Computed values

* bare tetragonal W2N(001), of the β-Mo2N type, reaction aniline → C6H6N* + H* (by C-H scission, on the surface's metal atoms), 10 Pa gas pressure, 1.46 nm² cell: transition-state theory on rev-vdW-DF2//r²SCAN+rVV10 (remark: this method missed its lab check on sticking probabilities; its electronic state is in doubt; the slab has a lower form) E_a(from adsorbed state, 250 °C) in the Arrhenius rate law 0.49 eV, log k (base 10, k in s⁻¹) for the surface reaction from the adsorbed state at 250 °C 7.7, lg(k_rev/s⁻¹), T = 250 °C 5.4, log10 of the reactive uptake coefficient at 250 °C 0.0